{"compound": "CsLi17Nb18O36", "space_group": "P-3", "method": "r²SCAN", "mass density [g/cm^3]": 5.62, "formation energy ΔEcp relative to the most competing phases [meV/atom]": 24, "cohesive energy of the solid [eV/atom]": 5.98}